First-principles data

According to r²SCAN, Dy2GeO5 (space group C2/c) has an elastic constant C<sub>11</sub> of 204 GPa, an elastic constant C<sub>12</sub> of 56.2 GPa, an elastic constant C<sub>13</sub> of 65.1 GPa, an elastic constant C<sub>22</sub> of 149 GPa, an elastic constant C<sub>23</sub> of -3.6 GPa and an elastic constant C<sub>33</sub> of 153 GPa.
According to r²SCAN, In<sub>2</sub>NbPt<sub>9</sub> (space group No. 123) has an elastic constant C<sub>11</sub> of 314 GPa, an elastic constant C<sub>12</sub> of 192 GPa, an elastic constant C<sub>13</sub> of 191 GPa, an elastic constant C<sub>33</sub> of 305 GPa, an elastic constant C<sub>44</sub> of 97.0 GPa and an elastic constant C<sub>66</sub> of 105 GPa.
At the r²SCAN level, Mg<sub>3</sub>Sc<sub>5</sub> (space group No. 123) shows an elastic constant C<sub>11</sub> of 101 GPa, an elastic constant C<sub>12</sub> of 10.6 GPa, an elastic constant C<sub>13</sub> of 45.7 GPa, an elastic constant C<sub>33</sub> of 59.0 GPa, an elastic constant C<sub>44</sub> of 57.9 GPa and an elastic constant C<sub>66</sub> of 20.8 GPa.
At the r2SCAN+U level, BaMoO<sub>6</sub>Sb (space group No. 149) shows an elastic constant C<sub>11</sub> of 213 GPa, an elastic constant C<sub>12</sub> of 115 GPa, an elastic constant C<sub>13</sub> of 45.6 GPa, an elastic constant C<sub>33</sub> of 90.3 GPa, an elastic constant C<sub>44</sub> of 28.6 GPa and an elastic constant C<sub>15</sub> of -15.7 GPa.
According to r²SCAN, TiV3Mn4 (space group Pmmm) has an elastic constant C<sub>11</sub> of 170 GPa, an elastic constant C<sub>12</sub> of 12.9 GPa, an elastic constant C<sub>13</sub> of -4.2 GPa, an elastic constant C<sub>22</sub> of 168 GPa, an elastic constant C<sub>23</sub> of 35.5 GPa and an elastic constant C<sub>33</sub> of 175 GPa.
At the r²SCAN level, CK<sub>2</sub>N<sub>2</sub> (space group No. 12) shows an elastic constant C<sub>46</sub> of -3.2 GPa.
According to r²SCAN, Li<sub>3</sub>O<sub>4</sub>Sb (space group No. 13) has an elastic constant C<sub>44</sub> of 70.0 GPa, an elastic constant C<sub>55</sub> of 56.3 GPa, an elastic constant C<sub>66</sub> of 68.4 GPa, an elastic constant C<sub>15</sub> of 25.1 GPa, an elastic constant C<sub>25</sub> of -25.4 GPa and an elastic constant C<sub>35</sub> of -12.0 GPa.
At the r²SCAN level, As<sub>4</sub>Ni<sub>3</sub>PdTi<sub>3</sub> (space group No. 6) shows an elastic constant C<sub>44</sub> of 68.2 GPa, an elastic constant C<sub>55</sub> of 57.9 GPa, an elastic constant C<sub>66</sub> of 76.5 GPa, an elastic constant C<sub>15</sub> of 0.0 GPa, an elastic constant C<sub>25</sub> of 2.1 GPa and an elastic constant C<sub>35</sub> of 3.6 GPa.
At the r2SCAN+U level, Cr<sub>2</sub>O<sub>9</sub>P<sub>2</sub> (space group No. 62) shows an elastic constant C<sub>11</sub> of 229 GPa, an elastic constant C<sub>12</sub> of 71.0 GPa, an elastic constant C<sub>13</sub> of 54.0 GPa, an elastic constant C<sub>22</sub> of 262 GPa, an elastic constant C<sub>23</sub> of 27.0 GPa and an elastic constant C<sub>33</sub> of 99.9 GPa.
At the r²SCAN level, Rh2SnP (space group Pmmn) shows an elastic constant C<sub>44</sub> of 51.9 GPa, an elastic constant C<sub>55</sub> of 35.7 GPa and an elastic constant C<sub>66</sub> of 85.3 GPa.
According to r2SCAN+rVV10, CrPS<sub>2</sub>Se<sub>2</sub> (space group No. 12) has an elastic constant C<sub>46</sub> of -1.0 GPa.
According to r2SCAN+rVV10, IrLa<sub>4</sub>PtSe<sub>2</sub> (space group No. 10) has an elastic constant C<sub>11</sub> of 116 GPa, an elastic constant C<sub>12</sub> of 44.9 GPa, an elastic constant C<sub>13</sub> of 55.3 GPa, an elastic constant C<sub>22</sub> of 114 GPa, an elastic constant C<sub>23</sub> of 55.6 GPa and an elastic constant C<sub>33</sub> of 123 GPa.